Calculated properties

compound; space group; system; theory; electron affinity χ [eV]
LiO; Pnma; (110) surface plane, film thickness 7.9 Å; r2SCAN meta-GGA; 2.1
Sn2Te5; C2/m; (010) surface, 10.7 Å film; r2SCAN meta-GGA; 4.2
YTaN2O; Pnma; (100) surface, 11.4 Å film; HISS+SOC; 2.9
SrGeF6; Fm-3m; (110) surface plane, film thickness 11.9 Å; r2SCAN+SOC; 2.7